compound; space group; system; functional; remark; result
Li₂InGaTe₄; I-42m; -; PBEsol; -; softest optical mode frequency at q = 0 (negative if unstable) 44.56 cm⁻¹
NaGaSi; P6₃/mmc; -; LDA; -; softest optical mode frequency at q = 0 (negative if unstable) 32.70 cm⁻¹
Al₂PSb; R3m; +2.25% uniaxial deformation along [0001]; MACE-MPA-0 (machine-learned potential); -; softest optical mode frequency at q = 0 (negative if unstable) 48.41 cm⁻¹
K₄SeSO₆; P3m1; -1% equibiaxial strain in (0001); r²SCAN; -; "softest optical mode frequency at q = 0 (negative if unstable) -61.85 cm⁻¹; one-third of the trace of the high-frequency dielectric tensor 2.468; isotropically averaged refractive index n(λ → ∞) 1.571; optical anisotropy Δn (ne − no) -0.042"
AuInPd2; P4/mmm; -; PET-OMat-S (machine-learned potential); -; softest optical mode frequency at q = 0 (negative if unstable) 98.19 cm⁻¹
LaMnSbO₆; P312; biaxially strained by -3% in the (10-10) plane, cell otherwise fixed; PBEsol; -; softest optical mode frequency at q = 0 (negative if unstable) 102.4 cm⁻¹
FrRbAg2Te2; P-3m1; -; HSE06; -; softest optical mode frequency at q = 0 (negative if unstable) 33.10 cm⁻¹
SnSi6C7; I-4m2; -; PET-OMAD-S (machine-learned potential); -; "softest optical mode frequency at q = 0 (negative if unstable) 113.7 cm⁻¹; orientation-averaged phonon thermal conductivity at room temperature 165.3 W/(m K); basal-plane (⊥ c) lattice thermal conductivity at room temperature 217.3 W/(m K); isotopically pure lattice thermal conductivity κ_pure at room temperature, averaged over x, y and z 201.9 W/(m K)"
SiGe; P3m1; +4.5% equibiaxial strain in (0001); Tersoff (force field); -; softest optical mode frequency at q = 0 (negative if unstable) 65.79 cm⁻¹
Ca2NI; P63/mmc; -; r2SCAN+D3(BJ)-ATM; -; "softest optical mode frequency at q = 0 (negative if unstable) 54.27 cm⁻¹; one-third of the trace of the high-frequency dielectric tensor 5.194; isotropically averaged refractive index n(λ → ∞) 2.279; optical anisotropy Δn (ne − no) 0.011"
Pb₄Cd₂Se₅Te; P-3m1; biaxially strained by +1.5% in the (0001) plane, cell otherwise fixed; PBEsol; -; softest optical mode frequency at q = 0 (negative if unstable) 24.23 cm⁻¹
BSe (boron monoselenide); R-3m; -0.8% equibiaxial strain in (0001); rev-vdW-DF2; -; "softest optical mode frequency at q = 0 (negative if unstable) 126.8 cm⁻¹; orientation-averaged phonon thermal conductivity at room temperature 73.50 W/(m K); basal-plane (⊥ c) lattice thermal conductivity at room temperature 108.8 W/(m K); isotopically pure lattice thermal conductivity κ_pure at room temperature, averaged over x, y and z 146.7 W/(m K)"
ZrNi₂Si₂; I4/mmm; -; PBEsol; -; softest optical mode frequency at q = 0 (negative if unstable) 171.1 cm⁻¹
NbFe₄Au; F-43m; -; r²SCAN; -; softest optical mode frequency at q = 0 (negative if unstable) 118.2 cm⁻¹
Mn₃N; P6₃22; -; r²SCAN; "not the ground state; doubtful"; softest optical mode frequency at q = 0 (negative if unstable) 148.3 cm⁻¹
Ga₄NP₂Bi; Pmm2; -; PET-OMAD-S (machine-learned potential); -; softest optical mode frequency at q = 0 (negative if unstable) 39.17 cm⁻¹
BaCu₂P₂; P4/nmm; -; PBEsol; -; softest optical mode frequency at q = 0 (negative if unstable) 77.47 cm⁻¹
Nb₆PtAg; Pm-3; -; PBEsol; -; softest optical mode frequency at q = 0 (negative if unstable) 94.36 cm⁻¹
Au₂AgZn; P4/mmm; -; PBEsol; -; softest optical mode frequency at q = 0 (negative if unstable) 64.80 cm⁻¹
MgPt6Ag; Fm-3m; -; SG4; -; softest optical mode frequency at q = 0 (negative if unstable) 93.14 cm⁻¹
As₄Te₄SeS; P2/m; -; r2SCAN+D3(BJ); -; softest optical mode frequency at q = 0 (negative if unstable) 15.27 cm⁻¹
K₄H₂ClBr; P2/m; biaxially strained by +3% in the (001) plane, cell otherwise fixed; HSE06; -; softest optical mode frequency at q = 0 (negative if unstable) 51.87 cm⁻¹
Ca2GeI6; R-3m; -; HSE06+D3(BJ); -; softest optical mode frequency at q = 0 (negative if unstable) 17.42 cm⁻¹
In₃AlAsSb₃; Pm; -; SOGGA; -; softest optical mode frequency at q = 0 (negative if unstable) 25.52 cm⁻¹
InGaNAs; Pmc2₁; -; r²SCAN; -; softest optical mode frequency at q = 0 (negative if unstable) 68.21 cm⁻¹
InNiF₆; R-3; +3% uniaxial deformation along [0001]; PET-OMat-S (machine-learned potential); -; softest optical mode frequency at q = 0 (negative if unstable) 123.5 cm⁻¹
SrPt₂Zn₃; P6/mmm; -; PBEsol; -; softest optical mode frequency at q = 0 (negative if unstable) 86.29 cm⁻¹
Mo2Ru; P-3m1; -; PBEsol; -; softest optical mode frequency at q = 0 (negative if unstable) -60.39 cm⁻¹
KAlO2; Pna21; -; MACE-MPA-0 (machine-learned potential); -; softest optical mode frequency at q = 0 (negative if unstable) 61.09 cm⁻¹
Ca2Ge4AsP3; Pm; -; r2SCAN+rVV10; -; softest optical mode frequency at q = 0 (negative if unstable) 76.65 cm⁻¹
PbHfO3; Ima2; -; r²SCAN; -; softest optical mode frequency at q = 0 (negative if unstable) 33.98 cm⁻¹
hexagonal Mn₃Ge; P6₃/mmc; +2.4% equibiaxial strain in (0001); r²SCAN; -; softest optical mode frequency at q = 0 (negative if unstable) 101.7 cm⁻¹